Computed values

Compound & Symmetry & System & Functional & Remark & Result \\
\hline
orthorhombic scandium monogermanide (ScGe) & Cmcm & - & r2SCAN+D3(BJ)-ATM & - & density of states within about 0.2 eV of the Fermi level 0.470 states/eV per atom; mean Fermi velocity 4.775 10⁵ m/s; Drude plasma energy (mean over directions) 3.961 eV; resistivity times mean free path, ρλ (mean over directions) 16.03 10⁻¹⁶ Ω m² \\
monoclinic Ti3TaC2 & Pm & - & N12 & - & density of states within about 0.2 eV of the Fermi level 0.691 states/eV per atom \\
tetragonal BaZn2SiSn & I4mm & - & DFT-HSE06 & - & density of states within about 0.2 eV of the Fermi level 0.182 states/eV per atom \\
tetragonal ordered Al0.5In0.25Ga0.25 & P4/mmm & - & DFT (LDA) & doubtful & density of states within about 0.2 eV of the Fermi level 0.400 states/eV per atom; mean Fermi velocity 11.80 10⁵ m/s \\
Zr2InN & R-3m & - & DFT-PBEsol & - & density of states within about 0.2 eV of the Fermi level 0.426 states/eV per atom; mean Fermi velocity 3.938 10⁵ m/s; Drude plasma energy (mean over directions) 3.728 eV; Drude plasma energy (in the basal plane) 3.767 eV; Drude plasma energy (along c) 3.648 eV; resistivity times mean free path, ρλ (mean over directions) 17.93 10⁻¹⁶ Ω m² \\
tetragonal RhSrSi & P4/nmm & on the lattice of SrCoSi & r2SCAN+rVV10 & - & density of states within about 0.2 eV of the Fermi level 0.431 states/eV per atom \\
hexagonal AlPtHf & P6_3/mmc & - & DFT (LDA) & - & density of states within about 0.2 eV of the Fermi level 0.769 states/eV per atom \\
monoclinic SnIn2 & C2/m & - & SOGGA11 & doubtful & density of states within about 0.2 eV of the Fermi level 0.481 states/eV per atom \\